DFT results

## W3MoSi8 [Cmmm], (010) surface plane, film thickness 3.9 Å
r2SCAN results
DOS near E_F (about ±0.2 eV): 0.999 states/eV per atom

## Co3Pd2, film, in (001) orientation,, around 8 Å thick, {210} surface in the parent cubic setting
PBEsol results
DOS near E_F (about ±0.2 eV): 1.179 states/eV per atom
near-E_F spin polarization: -73.25 %
maximum atom-resolved spin moment: 1.943 μB

## orthorhombic palladium monosilicide, (010) surface plane, film thickness 6.9 Å
PBE results
DOS near E_F (about ±0.2 eV): 0.371 states/eV per atom

## titanium digermanide (TiGe2), film, in (001) orientation,, thickness ≈ 11 Å, Nb substituted for the outermost Ti
PBEsol results
DOS near E_F (about ±0.2 eV): 0.832 states/eV per atom

## LaAl4 [I4/mmm], (100) surface plane, film thickness 4.3 Å
PBE results
remark: doubtful
DOS near E_F (about ±0.2 eV): 0.692 states/eV per atom

## Fe2CoNi [P4/mmm], (110) surface, 6.1 Å film
BLYP results
remark: doubtful: the cells may differ in a second way, such as a distortion that only some of them made, so their differences needn't come from the stated change
DOS near E_F (about ±0.2 eV): 0.936 states/eV per atom
near-E_F spin polarization: -71.07 %

## MnGa, (110) film, about 9 Å thick ({100} on the underlying cubic axes), with Pt for the outermost Ga
WC results
DOS near E_F (about ±0.2 eV): 0.647 states/eV per atom
near-E_F spin polarization: -21.85 %
maximum atom-resolved spin moment: 3.488 μB

## La2Sb [I4/mmm], (100) surface plane, film thickness 4.6 Å
PBEsol results
DOS near E_F (about ±0.2 eV): 1.774 states/eV per atom

## tellurium (Te) [Pm-3m], (111) surface plane, film thickness 3.6 Å
PBEsol results
DOS near E_F (about ±0.2 eV): 0.796 states/eV per atom

## C40 tantalum disilicide, (0001) surface plane, film thickness 10.9 Å
PBEsol results
DOS near E_F (about ±0.2 eV): 0.714 states/eV per atom

## D022 VNi3 [I4/mmm], (100) surface, 7.0 Å film
PBE results
DOS near E_F (about ±0.2 eV): 1.226 states/eV per atom

## Mo3WSi8 [Immm], (010) surface plane, film thickness 3.9 Å
r2SCAN+rVV10 results
DOS near E_F (about ±0.2 eV): 1.024 states/eV per atom

## hcp cobalt metal [P63/mmc], (0001) surface plane, film thickness 5.9 Å
PBE results
DOS near E_F (about ±0.2 eV): 1.139 states/eV per atom
near-E_F spin polarization: -73.66 %
maximum atom-resolved spin moment: 1.788 μB

## ScCu2N2Cl [P-6m2], (11-20) surface plane, film thickness 9.5 Å
AM05 results
DOS near E_F (about ±0.2 eV): 0.721 states/eV per atom

## LiHg3 [P63/mmc], (0001) surface, 4.7 Å film
LDA results
DOS near E_F (about ±0.2 eV): 0.416 states/eV per atom

## Hf2Au [I4/mmm], (001) surface plane, film thickness 5.8 Å
PW91 results
DOS near E_F (about ±0.2 eV): 1.976 states/eV per atom

## magnesium metagermanate (MgGeO3), film, in (100) orientation,, thickness t ≈ 11 Å (ordered-cell indices), Se substitution at the outermost O sites
PBE results
remark: doubtful
DOS near E_F (about ±0.2 eV): 0.113 states/eV per atom

## TiVO4 [Cmmm]
PBEsol results
DOS near E_F (about ±0.2 eV): 0.461 states/eV per atom
near-E_F spin polarization: 97.39 %
maximum atom-resolved spin moment: 0.735 μB

## AuCdSn8 [C222]
LDA results
remark: doubtful
DOS near E_F (about ±0.2 eV): 0.346 states/eV per atom

## FeNiB [Fmmm]
r2SCAN results
DOS near E_F (about ±0.2 eV): 0.573 states/eV per atom
near-E_F spin polarization: -43.19 %
maximum atom-resolved spin moment: 2.290 μB

## vanadium disilicide (VSi2), film, in (001) orientation,, thickness ≈ 10 Å, Hf substituted for the outermost V
LDA results
DOS near E_F (about ±0.2 eV): 0.609 states/eV per atom

## CoNiSi4 [C2/m], (001) surface plane, film thickness 19.3 Å
PBEsol results
DOS near E_F (about ±0.2 eV): 0.285 states/eV per atom

## rock-salt hafnium(III) nitride, (001) surface plane, film thickness 9.0 Å
PBE results
DOS near E_F (about ±0.2 eV): 0.428 states/eV per atom

## V2Al5 [P4/mbm], (100) surface plane, film thickness 13.4 Å
PBEsol results
DOS near E_F (about ±0.2 eV): 0.877 states/eV per atom